First-principles data

With r²SCAN on r²SCAN+rVV10 geometries, we obtain for a surface Ir atom (bonded to 9 Ir, and to S of the adsorbate; 0.1 Å above the adsorbate-free surface's top heavy atom; one of 2 alike) beside intact adsorbed SO2 on clean (111) surface of iridium (coverage 0.98 per nm²) a Bader charge of Ir (ground state) of -0.02 e and a Bader charge of Ir (with the core hole, counting its charge) of -0.17 e.